Calculated properties

We ran rev-vdW-DF2 on H2O* + Cl* → HCl* + OH* over Mo(110) at an Cl precoverage of 5.3 per nm² (1.12 nm² cell) (remark: not checked against measurements; the layer rearranges into a higher form than its reference, and a lower one may exist; an adsorbed state may be short-lived) and found that its reaction energy with each species adsorbed separately is 0.83 eV.
We ran transition-state theory on r2SCAN+rVV10 on one He atom in non-crystalline CaMgSi2O6 (at one cell's bottleneck, centred 1.92 Å from the nearest atom of the undisturbed glass, closest contact He to Ca 2.14 Å) (remark: not checked against measurements; a learned potential made the glass; bonds of the glass change; what the saddle joins is unconfirmed; the barrier is only a lower bound for its path; uncertain by an order of magnitude or more; a real film may be far more permeable) and found that its decimal logarithm of the permeability P (mol m⁻¹ s⁻¹ Pa⁻¹) of that simulation cell in the dilute-gas limit at 25 °C is -28.8, its decimal logarithm of the permeability P (mol m⁻¹ s⁻¹ Pa⁻¹) of that simulation cell in the dilute-gas limit at 200 °C is -23.1, its decimal logarithm of the permeability P (mol m⁻¹ s⁻¹ Pa⁻¹) of that simulation cell in the dilute-gas limit at 400 °C is -20.2 and its decimal logarithm of the permeability P (mol m⁻¹ s⁻¹ Pa⁻¹) of that simulation cell in the dilute-gas limit at 900 °C is -17.3.
When the etch step (*Si)2(*SiBr)SiBr + F(g) → (*Si)2SiBrF + *SiBr• (F• breaking the Si-Si dimer bond) on Si(100)-(2×1), with one Br on each dimer atom (1.18 nm² cell) is calculated with rev-vdW-DF2//r2SCAN+rVV10 (remark: not checked against measurements), the pre-reaction adsorption energy, negative for a bound state is -1.23 eV and the energy change of reaction from isolated reactants to product, best site found is -3.75 eV.
When the reaction Ge-O + HCl → Ge-Cl + H-O of one molecule with one Ge-O bond in non-crystalline GeO2 (at one 1.74 Å bond picked as typical, with the attacked Ge bonded to 4 O, and the leaving O to 2 Ge at an angle of 127° to the bond) is calculated with r2SCAN+rVV10 (remark: this method missed its lab check on reaction energies; a learned potential made the glass; the attacked bond doesn't fully break), the ΔG_r (T = 25 °C, p_i = 1 bar for every gas) is 0.80 eV, the ΔG_r (T = 400 °C, p_i = 1 bar for every gas) is 1.38 eV and the ΔG_r (T = 900 °C, p_i = 1 bar for every gas) is 2.13 eV.
We ran DD-r2SCAN on the (N_i–Ti_Hf) defect complex in monoclinic HfO2 (P21/c) (net spin 1 μB at charge -2 and 0 μB at charge -3, in a metastable form at charge -2) (remark: one charge is never the lowest (negative U); the same atoms are lower as another defect; such values missed their lab check) and found that its photon energy of vertical emission on electron capture at charge -2, if radiative is 1.54 eV and its vertical absorption energy for exciting an electron from the defect at charge -3 to the conduction band is 5.11 eV.
We ran rev-vdW-DF2//r2SCAN+rVV10 on the reaction S(g) → S(surface) on initially bare Cu(100), after adsorbing 3.9 S per nm² (1.01 nm² cell) (remark: r2SCAN+rVV10 missed its lab check) and found that its coverage-averaged reaction energy, 0 → this coverage is -5.00 eV.
We ran r2SCAN+rVV10 on the band of the umbrella of CH3 bonded to N (mixed with the antisymmetric deformation of CH3 bonded to N; 7 modes per cell) at the reacting site after the step Hf-O-H* + Zr(NMe2)4 → Hf-O-Zr(NMe2)3* + HNMe2 (earlier: HfCl4 binds at O-H and loses Cl as HCl, then H2O replaces the grafted group's Cl with OH, releasing HCl (three times)) on hydroxylated α-cristobalite SiO2(101) (single silanols, 4.9 OH/nm²) (1.6 nm² cell) (remark: not checked against measurements; the product may have lower forms) and found that its IR intensity per cell from the dynamic dipole normal to the surface is 18 km/mol.
When a Ca_Al center in alpha-Al2O3 (R-3c) (charge 0, spin 1/2, about C1 symmetry, nucleus: O with 3 Al at 1.86 to 1.96 Å, 1 O at 2.12 Å and 1 Ca at 2.15 Å, with the most spin) is calculated with HSE06 hybrid DFT, the N_p↑ − N_p↓ in the atom's PAW sphere is 0.397 electrons.
We ran RPBE on a single Zr adatom on bare CoSi2(111), ending in a Si-Co-Si trilayer (remark: the same calculation in r2SCAN+rVV10 missed its lab check on barriers) and found that its lowest hopping diffusion barrier is 1.559 eV.
We ran HSE06 hybrid DFT on H_i near the interface of Al0.5Ga0.5N grown pseudomorphically on GaN(0001) (5.1 Å into the GaN from interface 2, the N face, (000-1), of GaN against Al0.5Ga0.5N, bonded to 1 N at charge +1, bonded to 3 Ga at charge -1) (remark: one site in one model; a metastable level; this method missed its lab check) and found that its 0/-1 CTL relative to the GaN VBM is 2.02 eV, its E_CBM(GaN) − ε(0/-1) is 1.20 eV, its 0/-1 CTL relative to the Al0.5Ga0.5N VBM is 2.26 eV and its E_CBM(Al0.5Ga0.5N) − ε(0/-1) is 1.89 eV.
When the reaction Ti-O + H2S → Ti-SH + H-O of one molecule with one Ti-O bond in non-crystalline TiO2 (at one 1.88 Å bond picked for a low transition state, with the attacked Ti bonded to 6 O, and the leaving O to 3 Ti at angles of 94° and 131° to the bond) is calculated with PBE0-D3(BJ) on r2SCAN+rVV10 geometries (remark: the same calculation in r2SCAN+rVV10 missed its lab check on reaction energies; a learned potential made the glass; other bonds change too; the search is unsure in glasses with a metal; the attacked bond doesn't fully break; includes a lasting rearrangement of the glass), the overall reaction energy from the free gas molecule and guest-free glass to the product (negative if downhill) is 0.07 eV.
We ran ωB97M-V//r2SCAN+rVV10 on ZnEt2 adsorbed on GaN(10-10), with one NH2 on each top Ga and one H on each top N (coverage 1.01 per nm², intact) (remark: not checked against measurements) and found that its adsorption energy (negative if bound) is -0.88 eV.
We ran HSE06 hybrid DFT on a single H trapped at an O vacancy in amorphous In–Sn–O with an In:Sn cation ratio of 5:1 (remark: a learned potential made the glass; not checked against measurements; leaves out levels buried in the valence band; some of its traps are shallow in r2SCAN, and may ionise in a larger cell) and found that its site-to-site standard deviation of the filled Kohn-Sham defect level, q = -1 is 0.24 eV.
We ran r2SCAN meta-GGA on a Ga atom (bonded to 4 O; 2.37 Å from the defect) at an O vacancy holding two H (charge +2; as one H on metal and a hydroxyl; the missing O was bonded to 2 In and 1 Ga; nearest metals In at 2.0 Å, In at 2.1 Å, Ga at 2.8 Å, Ga at 3.0 Å and Ga at 3.4 Å) in amorphous In-Ga-Zn oxide (In:Ga:Zn = 3:2:1) (remark: such values missed their lab check; a learned potential made the glass) and found that its ⁷¹Ga C_Q is -22.3 MHz and its η_Q is 0.66.
When cleavage fracture on a (0001) plane decorated with Pd_Ru substitutional defects in Ru (P63/mmc) (3.95 Pd per nm² or 1 per 4 primitive cells of the plane, neutral cell, cut between atomic planes 2.13 Å apart) is calculated with r2SCAN meta-GGA (remark: this method missed its lab check), the relaxed ΔW_sep per Pd atom (bulk-to-surface E_seg, negative if embrittling) is -0.95 eV and the relative change in relaxed work of separation with respect to the pure crystal is -10.4 %.
We ran harmonic transition-state theory on optB88-vdW//rev-vdW-DF2 on the reaction SiH4* → SiH3* + H* on Si-terminated PtSi(011) (axes b < a < c) precovered with 5.7 F per nm² (1.58 nm² cell) (remark: the same calculation in rev-vdW-DF2 missed its lab check on clean surfaces' barriers; the surface itself rearranges; the layer rearranges into a lower form than its reference; it may split as it lands; the layer has a lower arrangement that the search missed; counts from the reactant's rearranged layer) and found that its log10 of the forward rate constant in s⁻¹ at 200 °C is 5.1, its log10 of the forward rate constant in s⁻¹ at 300 °C is 6.1 and its log10 of the forward rate constant in s⁻¹ at 400 °C is 6.9.
When Zr diffusion by exchange with a vacancy in Hf (P63/mmc) (on Hf's site, paired with a vacancy of Hf) is calculated with PBEsol on r2SCAN geometries (remark: the same calculation in r2SCAN missed its lab check on differences between solutes), the diffusion activation energy at the equilibrium vacancy concentration is 3.24 eV and the activation energy of diffusion at a fixed vacancy concentration is 0.89 eV.
When the aqueous reaction Si(CH3)2(OSiH3)(C(CH3)3) + H3PO4 → Si(CH3)2(C(CH3)3)(OP(O)(OH)2) + SiH3(OH) (undissociated molecules at 1 mol/L in pure water, no explicit solvent) is calculated with DLPNO-CCSD(T)/CBS//B3LYP-D4 plus ωB97M-V/SMD solvation (remark: checked against only a few measurements), the ΔG_rxn at 25 °C is -0.9 kJ/mol.
We ran DD-RSH-CAM on a Nb_Ge center in cristobalite-like GeSe2 (I-42d) (remark: this method missed its lab check) and found that its most positive stable charge state is 1 e and its minimum stable charge state is -2 e.
We ran DFT (PBEsol) on the band of the antisymmetric deformation of CH3 bonded to C (2 modes per cell) at the reacting site before the step O-H* + O-ZnEt* → (O)2Zn* + C2H6 (earlier: ZnEt2 binds at O-H and loses Et as C2H6) on OH-terminated amorphous InGaZnO4 (6.9 OH nm⁻²) (1.2 nm² cell) (remark: not checked against measurements; one small patch, and a learned potential made the glass) and found that its IR intensity per cell from the dynamic dipole normal to the surface is 2.3 km/mol.
We ran r2SCAN+rVV10 on a surface Ir atom (bonded to 9 Ir, and to Mo of the adsorbate; 0.1 Å above the adsorbate-free surface's top heavy atom) beside the adsorbed product of the step MoO2Cl2 → MoOCl2* + O* on bare Ir(111) surface (coverage 0.98 per nm²) (remark: the product may have lower forms) and found that its min. Ir-Ir bond distance is 2.65 Å, its longest Ir-Ir bond distance is 2.84 Å and its Ir–Mo bond length to the adsorbate is 2.37 Å.
We ran r2SCAN+rVV10 on polar orthorhombic (Pca21) ZrO2 with N on 1.56% of the anion sites and H on 1.56% of the anion sites (stress-free, Zr32O62NH cell) (remark: not checked against measurements) and found that its theoretical energy band gap (counting any defect levels) is 3.99 eV.
When the sublimation In2(C4H7O3)2(Me)4(s) → In2(C4H7O3)2(Me)4(g) (C4H7O3 has SMILES COC(=O)C(C)[O-]) (molecular crystal, space group P21) is calculated with PBE0-D4//rev-vdW-DF2 (remark: the same calculation in rev-vdW-DF2 missed its lab check on differences between like compounds), the vibrationless sublimation energy Δ_subE at 0 K is 126.7 kJ/mol, the molar enthalpy of sublimation at T = 298 K is 119.6 kJ/mol and the change in D4 dispersion energy on sublimation (static, gas minus crystal) is 127.7 kJ/mol.
We ran rev-vdW-DF2 on the surface reaction cyclo[CH2CH2CH2CH2CH](ads) → cyclo[CH2CH2CH2CHCH](ads) + H(ads) on Rh(100) and found that its C-H bond length in the transition state (breaking bond) is 1.50 Å, its ν_imag of the transition state (magnitude, slab frozen) is 772 1/cm, its transition-state net Bader charge of the adsorbate is -0.04 e and its zero-point vibrational energy correction to the forward reaction barrier is -0.11 eV.
We ran DD-r2SCAN on C on O's site in hexagonal La2O3 (P-3m1) (net spin 1 μB at charge +5 and 0 μB at charge +4, in a metastable form at charge +4) (remark: one charge is never the lowest (negative U); an unsure charge correction; such values missed their lab check) and found that its Franck–Condon shift d_FC in charge state +5, from the geometry of charge state +4 is 1.71 eV, its dimensionless Huang–Rhys coupling constant S for the defect relaxing in charge state +5 from its charge +4 geometry is 42, its effective phonon energy at charge +5, +5/+4 configuration coordinate is 38 meV, its Franck–Condon shift d_FC in charge state +4, from the geometry of charge state +5 is 1.51 eV, its dimensionless Huang–Rhys coupling constant S for the defect relaxing in charge state +4 from its charge +5 geometry is 35 and its effective phonon energy at charge +4, +5/+4 configuration coordinate is 40 meV.
We ran r2SCAN meta-GGA on an O atom (bonded to 4 Ga; 3.62 Å from the defect) at interstitial H (charge +1; as a hydroxyl; nearest metals Ga at 2.3 Å, Ga at 2.5 Å, Ga at 2.6 Å, Ga at 2.7 Å and Ga at 2.9 Å) in amorphous In-Ga oxide (In:Ga = 1:5) (remark: such values missed their lab check; a learned potential made the glass) and found that its ¹⁷O quadrupole coupling constant (C_Q) is -2.62 MHz and its η_Q is 0.38.
When a freestanding (0001) thin film (t = 1.3 nm) of TaN (P-6m2) (9 atomic layers, both faces Ta-terminated, with 6.7 N atoms/nm² adsorbed in an ordered layer on the top face, 300 K, current along [11-20], by projection on atomic spheres) is calculated with r2SCAN meta-GGA (remark: a slightly lower magnetic state may exist), the ballistic conductance projected onto the N adsorbate, normalized to the total is 5.6 %, the proportion of the total ballistic conductance G_bal in atomic plane 1 from the top (a plane of tantalum) is 25.4 %, the proportion of the total ballistic conductance G_bal in atomic plane 2 from the top (a plane of nitrogen) is 1.4 %, the proportion of the total ballistic conductance G_bal in atomic plane 3 from the top (a plane of tantalum) is 4.2 %, the proportion of the total ballistic conductance G_bal in atomic plane 4 from the top (a plane of nitrogen) is 0.4 % and the proportion of the total ballistic conductance G_bal in atomic plane 5 from the top (a plane of tantalum) is 3.1 %.
When a surface N atom (bonded to 5 Ti, and to Si of the adsorbate; 0.1 Å above the adsorbate-free surface's top heavy atom) beside intact adsorbed SiCl2 on bare TiN(100) (coverage 0.86 per nm²) is calculated with r2SCAN+rVV10, the d_min(N–Ti) is 2.19 Å, the max. N-Ti bond distance is 2.31 Å and the N–Si bond length to the adsorbate is 1.80 Å.
We ran optB86b-vdW on a 6-layer stack of BN in Ab Bc Ab Bc Ca Ab stacking (sites lettered from the bottom, anions in capitals) (remark: not checked against measurements) and found that its difference in mean electrostatic potential at the atomic sites (layer 2 minus layer 1, counted from the bottom) is 157.0 mV, its difference in mean electrostatic potential at the atomic sites (layer 3 minus layer 2, counted from the bottom) is -133.2 mV, its difference in mean electrostatic potential at the atomic sites (layer 4 minus layer 3, counted from the bottom) is 140.7 mV, its difference in mean electrostatic potential at the atomic sites (layer 5 minus layer 4, counted from the bottom) is 144.8 mV and its difference in mean electrostatic potential at the atomic sites (layer 6 minus layer 5, counted from the bottom) is 117.8 mV.
We ran DD-r2SCAN on the (H_i–O_C) defect complex in 4H-SiC (on the hexagonal site of C, net spin 0 μB at charge +3 and 1 μB at charge +2) (remark: one charge is never the lowest (negative U); the pair isn't bound at some charges; one vibration describes it poorly; such values missed their lab check) and found that its dimensionless Huang–Rhys coupling constant S for the defect relaxing in charge state +3 from its charge +2 geometry is 17, its effective phonon energy at charge +3, +3/+2 configuration coordinate is 53 meV, its dimensionless Huang–Rhys coupling constant S for the defect relaxing in charge state +2 from its charge +3 geometry is 16, its effective phonon energy at charge +2, +3/+2 configuration coordinate is 50 meV and its full width at half maximum of the emission band at 0 K for hole capture at charge +2 is 0.34 eV.
We ran r2SCAN-D4/SMD//B3LYP-D4 on Si–N bond scission by aqueous HF/H3PO4 in the SiN_x model cluster Si(NH2)2(OH)-N(SiH3)2 (3 further explicit waters, etchant at 1 mol/L, its parts already together, associative path) (remark: this method missed its lab check; in ωB97M-V/SMD it lies below a neighboring minimum, so is no barrier from that side) and found that its free energy of the Si–O bond-forming transition state TS1 relative to the isolated reactants at 25 °C is -6.7 kJ/mol.
We ran PBEsol on HSE06 geometries on the (V_In–Si_In) defect complex in zincblende InP (charge -1, spin 1/2, about C1 symmetry) and found that its net unpaired spin on all indium atoms combined is 0.07 electrons, its net unpaired spin on all phosphorus atoms combined is 0.93 electrons and its net unpaired spin on all silicon atoms combined is 0.00 electrons.